Simulation summary

Calculations on Fe3PbGe2 (P-6m2) (on the lattice of Fe3Sn2Pb) with r2SCAN yield a ⟨dNN⟩ of 2.638 Å and an average distance from the Ge site to its 6 nearest neighbors of 2.707 Å.
With r2SCAN, we obtain for hexagonal LaY3 (P-6m2, No. 187) (on the lattice of LaSc3) a ⟨dNN⟩ of 3.338 Å and an average distance from the Y site to its 12 nearest neighbors of 3.391 Å.
With PBEsol, we obtain for cubic Na2InPb (F-43m, No. 216) (on the lattice of Na2CdPb) a ⟨dNN⟩ of 3.183 Å and an average distance from the In site to its 8 nearest neighbors of 3.183 Å.
Calculations on rhombohedral SrAlGaB2O7 (R3, No. 146) (+3% biaxial strain in the (0001) plane, other dimensions held) with HSE06 yield a ⟨dNN⟩ of 1.567 Å, a shortest B–neighbor distance in the first coordination shell of 1.381 Å and a maximum first-shell B–neighbour separation r_max of 1.382 Å.
Calculations on tetragonal K2BiO3F (I4mm, No. 107) (on the lattice of K2NbO3F) with HSE06 yield a ⟨dNN⟩ of 2.204 Å and an average distance from the Bi site to its 6 nearest neighbors of 2.048 Å.
With HSE06, we obtain for orthorhombic CsKCaBrI3 (Imm2, No. 44) (on the lattice of CsRbCaBrI3) a ⟨dNN⟩ of 3.219 Å and an average distance from the K site to its 9 nearest neighbors of 4.050 Å.
Calculations on tetragonal MgCdSe2 (P-4m2, No. 115) (-3.6% biaxial strain in the (001) plane, other dimensions held) with r2SCAN yield a ⟨dNN⟩ of 2.529 Å, a shortest Se–neighbor distance in the first coordination shell of 2.506 Å and a maximum first-shell Se–neighbour separation r_max of 2.597 Å.
Calculations on trigonal Ge4PbC3 (P3m1, No. 156) (on the lattice of Ge4SnC3) with r2SCAN yield a ⟨dNN⟩ of 1.973 Å and an average distance from the Pb site to its 3 nearest neighbors of 2.221 Å.